Calculated properties

Formula	Space group	System	Theory	Remark	Result
BaCuPS₄	I-4	Ni_Cu center, 1/4 substitution	DFT-PBEsol	-	total magnetic moment per cell 1 Bohr magnetons; highest spin magnetic moment among all atomic sites 0.604 Bohr magnetons
CuSnBiTe₃(010) surface	P2₁/m	4.2 Å thick film	PET-OMAD-S (machine-learned potential)	-	E_surf 0.24 J/m2
Lu₂Rh₅B₄	Fmmm	-	PET-OMAD-S (machine-learned potential)	-	B_0 184 GPa
MgScPd₄Ga₂	R-3m	-	DFT-PBEsol	-	D(E) averaged from about 0.4 eV below to about 0.4 eV above E_F 0.448 states/eV per atom
SrZnSb₂	P4/nmm	Ca_Sr center, 1/8 substitution	DFT-r2SCAN	-	lattice constant a 4.389 Å; lattice parameter c 11.52 Å; ⟨d_NN⟩ (dopant site, 12-fold coordination) 3.546 Å; per-atom volume change ΔV/V_0 -0.963 %
MgCu₂Zn₄(0001) surface	R-3m	12.4 Å thick film	BEEF-vdW	-	WF 4.12 eV
ordered ZrW₀.₅Mo₀.₅S₄	Pmm2	Fᵢ⁰ center, 24-atom simulation cell	OFR2	doubtful: the cell, or its vacuum, may be too small for this result	D(E) averaged from about 0.4 eV below to about 0.4 eV above E_F 0.532 states/eV per atom
MnCo₃Se₄	P-43m	Se_Co⁰ center, 32-atom simulation cell	PBEsol+DMFT	-	long-time d-shell moment in the paramagnet (maximum over sites) 3.596 Bohr magnetons; largest instantaneous d-shell magnetic moment 3.780 Bohr magnetons
Ag₂Cr₂SiS₆(010) surface	C2/m	10.2 Å thick film	HSE12	not the ground state	highest spin magnetic moment among all atomic sites 2.989 Bohr magnetons
YAuCuIn(110) surface	F-43m	9.5 Å thick film	rMS-RPBEl	doubtful: it includes the strain energy of another functional's geometry	E_surf 1.04 J/m2
Cs₂RbNbOF₅	I4mm	Ta_Nb center, 1/4 substitution	r²SCAN+SOC	doubtful: a missing or small moment may come from starting with too little spin, or none	substitution energy E_sub 0.04 eV
Ba₄SbTe₂Br	I4/mmm	-	rev-vdW-DF2	doubtful: it includes the strain energy of another functional's geometry	ΔE_f -1.74 eV per atom
Hf2CoAl8	P4/mmm	-	DFT (LDA)	-	D(E) averaged from about 0.4 eV below to about 0.4 eV above E_F 0.381 states/eV per atom
ZrPtSi₂	Cmcm	-	r²SCAN+SOC	doubtful: it includes the strain energy of another functional's geometry	ΔE_f -0.88 eV per atom
Pd₉Ag₂Sn	P4/mmm	In_Sn center, 1/4 substitution	r²SCAN+D3(BJ)-ATM	-	D(E) averaged from about 0.4 eV below to about 0.4 eV above E_F 0.788 states/eV per atom
Ga4TeSe2S	P3m1	Cl substituting for S, 1 in 4	r²SCAN+D3(BJ)	-	lattice constant a 3.828 Å; lattice parameter c 16.02 Å; ⟨d_NN⟩ (dopant site, 3-fold coordination) 2.633 Å; per-atom volume change ΔV/V_0 1.241 %